We ran PBEsol on In$_{2}$Sc$_{3}$N$_{5}$ (R$\bar{3}$m, No. 166) and found that its Hill shear modulus is 118.6 GPa, its Young's modulus E in the Hill approximation is 297.0 GPa, its C$_{11}$ is 394.4 GPa and its C$_{12}$ is 113.5 GPa.

We ran PET-OMAD-S (machine-learned potential) on the (110) MoWGe$_{2}$Si$_{2}$ surface (P4mm, No. 99) (thickness t = 9.3 Å) and found that its surface energy per unit area is 1.91 J/m².

We ran PBE on lead-site indium in Bi$_{2}$Pb$_{2}$Te$_{5}$ (P$\bar{3}$m1, No. 164) (1-in-8 replacement) (remark: doubtful: it includes the strain energy of another functional's geometry) and found that its substitution energy E$_{sub}$ is 0.25 eV.

We ran rSCAN on LaLi$_{4}$Rb (P6/mmm, No. 191) and found that its density of states N(E) averaged over approximately E$_{F}$ ± 0.2 eV is 0.801 states/eV per atom.

When the (010) VHf$_{2}$CN$_{2}$ surface (Imm2, No. 44) (thickness t = 8.9 Å) is calculated with PBEsol (remark: not the ground state; doubtful), the mean nearest-neighbour distance is 2.101 Å, the slab thickness between the outermost nuclei is 6.742 Å and the closest atom–atom distance is 1.957 Å.

When SnVSe$_{4}$ (P2/m, No. 10) is calculated with PBE+D3(BJ), the density of states N(E) averaged over approximately E$_{F}$ ± 0.2 eV is 0.562 states/eV per atom, the DOS spin polarization near E$_{F}$ is 49.14 % and the largest local magnetic moment (spin contribution) is 0.897 μ_B.

We ran PET-OMat-S (machine-learned potential) on carbon-site boron in AlWNbC (P$\bar{6}$m2, No. 187) (1-in-8 replacement) and found that its substitution energy E$_{sub}$ is -0.20 eV.

When zinc-site silver in ZnMgO$_{2}$ (P3m1, No. 156) (1-in-9 replacement) is calculated with PBE, the M$_{tot}$ per cell is 1 μ_B and the largest local magnetic moment (spin contribution) is 0.261 μ_B.